First-principles data

α-cristobalite SiO$_{2}$(101) at a single-silanol coverage of 4.9 groups/nm², etch step (*O)3Zr(OH) + HF(g) + H2O(g) → (*O)3ZrF + H2O(g) + H2O(g) (HF replacing OH, with H2O as the proton's relay; Zr in place of the reacting Si atom), 1.63 nm² cell; HSE06-D3(BJ)//r2SCAN+rVV10 with a CCSD(T) cluster correction (remark: not checked against measurements; a lower adsorbed state, with the proton already passed, may exist); pre-reaction coadsorption energy of the two molecules (negative values indicate binding): -1.22 eV